First-principles data

Crystal, Space group, Case, Method, Average DOS within approximately ±0.4 eV of the Fermi level [states/eV per atom]
LaAuSi, "P63/mmc, #194", "point defect V_{Si}⁰, supercell of 24 atoms", r2SCAN+SOC, 0.544
ZrIrPdAl, "F-43m, #216", "point defect Ta_{Zr}, substituted fraction x = 1/8", mBEEF, 0.548
HfTiN2, "I41/amd, #141", "point defect V_{Hf}⁰, supercell of 32 atoms", LDA, 0.374
MgTaRu2, "Fm-3m, #225", "point defect Mg_{Ta}⁰, supercell of 32 atoms", TASK, 0.675